Computed values

Within HSE06 on r2SCAN geometries, the intrinsic stacking fault on (111) in Si (space group Fd-3m) (under 3% tensile strain along the plane's normal, counting the work against that constant stress, repeated every 45 Å) (remark: not checked against measurements) is found to have a computed band gap of the unfaulted crystal of 1.081 eV.

Within TASK on r2SCAN geometries, the antiphase boundary on (110) in InP (space group F-43m) (after sliding sideways from the ideal structure, under 3% tensile strain along the plane's normal, counting the work against that constant stress, repeated every 30 Å) (remark: not checked against measurements) is found to have a computed band gap of the unfaulted crystal of 1.532 eV.

Within TASK on r2SCAN geometries, the (110) antiphase boundary in BN (space group F-43m) (laterally shifted from the ideal geometry, under 2% biaxial tension in the fault plane, 30 Å between periodic faults) (remark: not checked against measurements) is found to have a computed band gap of the unfaulted crystal of 5.248 eV.

The intrinsic stacking fault on (111) in ZnTe (space group F-43m) (under 2% tensile biaxial strain in the plane, repeated every 49 Å) was studied in HSE06 on r2SCAN geometries (remark: not checked against measurements), where its computed band gap of the unfaulted crystal equals 1.962 eV.

Within r²SCAN, the inclusion of four hexagonally stacked layers on (111) in GaAs (space group F-43m) (both faces together, repeated every 52 Å) (remark: not checked against measurements) is found to have a computed band gap of the unfaulted crystal of 0.958 eV.

Within r²SCAN, the (10-10) IDB* in InN (space group P63mc) (biaxially compressed by 2% in the plane, recurring with a period of 32 Å) (remark: not checked against measurements) is found to have a computed band gap of the unfaulted crystal of 0.098 eV.

Within TASK on r2SCAN geometries, the intrinsic-type stacking fault on the (111) plane of InSb (space group F-43m) (ε⊥ = −3% (tension positive), energies as enthalpies at the resulting constant normal stress, period 51 Å) (remark: not checked against measurements) is found to have a computed band gap of the unfaulted crystal of 0.461 eV.

The (111) CTB in BAs (space group F-43m) (twinned by rotation, not reflection, both in-plane axes shortened by 2%, boundary recurring every 36 Å) was studied in TASK on r2SCAN geometries (remark: not checked against measurements), where its computed band gap of the unfaulted crystal equals 1.427 eV.

Within HSE06 on r2SCAN geometries, the intrinsic I1 fault on the (0001) plane in ZnS (space group P63mc) (image separation of 47 Å) is found to have a computed band gap of the unfaulted crystal of 3.443 eV.

The four-layer ABAB-stacked (hexagonal) inclusion on (111) in AlP (space group F-43m) (both interfaces combined, period 51 Å) was studied in HSE06 on r2SCAN geometries (remark: not checked against measurements), where its computed band gap of the unfaulted crystal equals 2.281 eV.

Within HSE06 on r2SCAN geometries, the single Shockley stacking fault (3,1) on (0001) in SiC (space group P63mc) (4H polytype, Zhdanov numbers counted towards the Si face, under 3% compressive strain along the plane's normal, counting the work against that constant stress, repeated every 49 Å) (remark: not checked against measurements) is found to have a computed band gap of the unfaulted crystal of 3.009 eV.

The (10-10) IDB* in BeO (space group P63mc) (ε⊥ = −3% (tension positive), energies as enthalpies at the resulting constant normal stress, period 30 Å) was studied in r²SCAN (remark: not checked against measurements), where its computed band gap of the unfaulted crystal equals 8.769 eV.

The intrinsic-type stacking fault on the (111) plane of ZnSe (space group F-43m) (biaxially compressed by 2% in the plane, recurring with a period of 46 Å) was studied in HSE06 on r2SCAN geometries (remark: not checked against measurements), where its computed band gap of the unfaulted crystal equals 2.447 eV.

The prismatic stacking fault on (11-20) in ZnO (space group P63mc) (with a shift of 1/2[1-101], repeated every 31 Å) was studied in r²SCAN (remark: not checked against measurements), where its computed band gap of the unfaulted crystal equals 1.259 eV.

The (110) APB with an in-plane rigid-body translation in CdTe (space group F-43m) (after in-plane rigid-body translation from the ideal structure, repeat period 30 Å) was studied in HSE06 on r2SCAN geometries (remark: not checked against measurements), where its computed band gap of the unfaulted crystal equals 1.512 eV.

Within TASK on r2SCAN geometries, the cation-centered coherent twin boundary (CTB) on (111) in PbS (space group Fm-3m) (image separation of 31 Å) (remark: not checked against measurements) is found to have a computed band gap of the unfaulted crystal of 1.489 eV.

The (111) extrinsic stacking fault in AlAs (space group F-43m) (image separation of 52 Å) was studied in HSE06 on r2SCAN geometries, where its computed band gap of the unfaulted crystal equals 2.088 eV.

Within HSE06 on r2SCAN geometries, the inversion domain boundary of the type IDB* on (10-10) in CdSe (space group P63mc) (after sliding sideways from the ideal structure, repeated every 30 Å) (remark: not checked against measurements) is found to have a computed band gap of the unfaulted crystal of 1.545 eV.

Within r²SCAN, the (10-10) IDB* in CdS (space group P63mc) (3% out-of-plane tensile strain, with work against the resulting constant stress counted in the energy, periodic array with 30 Å spacing) (remark: not checked against measurements) is found to have a computed band gap of the unfaulted crystal of 1.536 eV.

The (110) antiphase boundary in BP (space group F-43m) (image separation of 30 Å) was studied in TASK on r2SCAN geometries (remark: not checked against measurements), where its computed band gap of the unfaulted crystal equals 1.479 eV.

The intrinsic stacking fault on (111) in C (space group Fd-3m) (under 2% tensile biaxial strain in the plane, repeated every 47 Å) was studied in HSE06 on r2SCAN geometries (remark: not checked against measurements), where its computed band gap of the unfaulted crystal equals 5.177 eV.

The (111) CTB in InAs (space group F-43m) (rotation-type twin, compressed by 3% perpendicular to the fault plane, constant-stress enthalpy including the work term, boundary-to-boundary separation 34 Å) was studied in HSE06 on r2SCAN geometries (remark: not checked against measurements), where its computed band gap of the unfaulted crystal equals 0.388 eV.

The twin lamella with a thickness of 3d (d = interplanar spacing) on (111) in BeSe (space group F-43m) (both interfaces combined, period 54 Å) was studied in HSE06 on r2SCAN geometries (remark: not checked against measurements), where its computed band gap of the unfaulted crystal equals 3.487 eV.